| compound | symmetry | case | theory | E_vac − E_F [eV] |
|---|---|---|---|---|
| BiPdGd | - | thin (110)-oriented layer, about 12 Å thick, with Y for the outermost Gd | DFT-r2SCAN | 3.66 |
| Sc4Pt2Ag | R-3m | (10-11) surface, 11.8 Å film | DFT-PBEsol | 3.19 |
| orthorhombic SnSeTe | Pnma | (010) surface plane, 4.0 Å film | DFT-PBEsol | 5.21 |
| rhombohedral Sc2SbSe | R-3m | (11-20) surface plane, 9.9 Å film | DFT (LDA) | 3.92 |